Simulation summary

[DFT-PBE] Li2PdP2O7 (Imma), F substituting for O (site 2 of 3), 1 in 14: energy of substitution = 1.34 eV
[PBE+D3(BJ)] monoclinic As₂Se₃ (P2₁/c), free-standing 2D crystal, 3 layers thick: CBM depth below vacuum = 3.98 eV
[DFT-PBE] tetragonal AlBAs₂ (P4̄m2), neutral arsenic-on-aluminum antisite defect, 32-atom cell, μi = μi(pure element): formation energy = 2.27 eV
[SevenNet-0 (machine-learned potential)] tetragonal AgCuGa₂Se₄ (I4̄), neutral oxygen interstitial, 32-atom cell, μi = μi(pure element): formation energy = -0.27 eV